Crystal; Symmetry; System; Functional; Remark; Vacancy-induced change in total magnetic moment [μ_B]
SrHf₃N₄; P6₃/mmc; neutral N vacancy; r2SCAN; -; 0.00
NiGeO₃; R-3; neutral O vacancy; r2SCAN; -; 0.00
Ca₃Pd₂; R-3; neutral Ca vacancy; r2SCAN; -; 0.00
BeSnP₂; I-42d; neutral Be vacancy; r2SCAN; -; 0.00
Ir₃Zn₈; C2/m; neutral Zn vacancy; r2SCAN; -; 0.00
Cd2SnO4; Pbam; neutral Cd vacancy; r2SCAN; -; 1.96
K₂Ir₃O₈; C2/m; neutral O vacancy; r2SCAN; -; 0.00
La4AuCl3; I4/mmm; neutral Cl vacancy; r2SCAN+rVV10; -; 0.00
SrCu₂GeSe₄; Ama2; neutral Cu vacancy; r2SCAN; -; 0.00
AgAlTeSe; I2₁2₁2₁; neutral Te vacancy; r2SCAN+rVV10; -; 0.00
beta-Ge3N4; P63/m; neutral N vacancy; r2SCAN; -; 1
ErAsSe; Pnma; neutral Se vacancy; r2SCAN; 4f moments left out; 0.00
Ba₂Ag₃In; Cm; neutral Ba vacancy; r2SCAN; -; 0.00
chalcopyrite ZnSiSb₂; -; neutral Zn vacancy; r2SCAN+rVV10; -; 0.00
Cu2CdSnSeS3; Cm; neutral Cu vacancy; r2SCAN; -; 0.00
GeTe₂; P-3m1; neutral Te vacancy; r2SCAN+rVV10; -; 0.00
Ga₄SnSb₂Te; I-42m; neutral Te vacancy; r2SCAN+rVV10; -; 0.00
ZnGa2GeN4; I-42m; neutral Zn vacancy; r2SCAN; -; 2
glaserite-type Rb₃NaRu₂O₈; -; neutral O vacancy; r2SCAN; -; 0.00
Cd₄TeSe₃; I-42m; neutral Cd vacancy; r2SCAN+rVV10; -; 0.00
BaTi₄O₆; P4/mmm; neutral O vacancy; r2SCAN; -; -2.37
GeNbTe₆; C2/m; neutral Ge vacancy; r2SCAN+rVV10; -; 0.00
stannite Ag₂CdGeSe₄; -; neutral Ag vacancy; r2SCAN+rVV10; -; 0.00
Cu₂Ga₂Te₃Se; C2; neutral Cu vacancy; r2SCAN+rVV10; -; 0.00
CaTcO₃; Pnma; neutral O vacancy; r2SCAN; -; 0.00
Ge₄Te₃Se; R3m; neutral Te vacancy; r2SCAN+rVV10; -; 0.00
NbO(AsO₄); P4/n; neutral O vacancy; r2SCAN; -; 0.00
Ni₃(O₂)₄; R-3; neutral O vacancy; r2SCAN; -; 0.22
Bi3InS6; P21/m; neutral S vacancy; HSE06+D3; -; 0.00
Ti₃GeO₈; C222; neutral O vacancy; r2SCAN; -; 0.00
SmAlGe₂O₇; P2₁/c; neutral O vacancy; HSE06; 4f moments left out; 0.00
AgCdInS₃; Pna2₁; neutral In vacancy; r2SCAN; -; 1